At the optPBE-vdW level, Ti2IrRh5 [I4/mmm] shows a volume of 14.4 Å³/atom.

According to PBEsol, a (001)-oriented ScHfAg surface [Pnma, #62] (t_film = 12.1 Å) has a work function of 3.81 eV.

According to HSE06, a (110) film of ScPtGaAl (about 12 Å thick (on the ordered crystal's own axes), with Zr for the outermost Sc) has a density of states within about 0.2 eV of the Fermi level of 0.445 states/eV per atom.

At the r2SCAN level, RaAgPoF [P4/nmm, #129] shows a volume of 27.7 Å³/atom.

According to r2SCAN, Sc2BiS [R-3m] has a volume of 21.9 Å³/atom.

According to r2SCAN+rVV10, a neutral Pb vacancy in AgPbBr3 [Pm] (35-atom cell, from the pure elements) (remark: doubtful: it includes the strain energy of another functional's geometry) has a formation energy of 3.70 eV.

At the PBEsol level, a (001)-oriented BiInO3 surface [Pnma, #62] (t_film = 11.2 Å) shows a surface energy of 0.83 J/m2.

At the PET-OMat-S (machine-learned potential) level, ZrTa2SiC4 [P3m1, #156] shows a formation energy of -0.04 eV/atom.

According to r2SCAN, the point defect Ti_Sc in Sc2BiSe [R-3m, #166] (sublattice concentration 1/14) has a lattice constant a of 4.011 Å, a lattice constant c of 20.07 Å, a mean distance from the doped site to its 6 nearest neighbours of 2.825 Å and a change in volume per atom of -0.992 %.

According to PBEsol, a (101)-oriented TiPd3Zn2 surface [P4/mmm, #123] (t_film = 11.0 Å) has a work function of 4.40 eV.

At the HSE06 level, Sn substituting for Si in Zr2Si [I4/mcm] (1 in 8) shows a substitution energy of 1.25 eV.

At the HSE06 level, a neutral Al vacancy in Ti2ZnAl [P4/mmm] (32-atom cell, from the pure elements) (remark: doubtful: it includes the strain energy of another functional's geometry) shows a formation energy of 3.21 eV.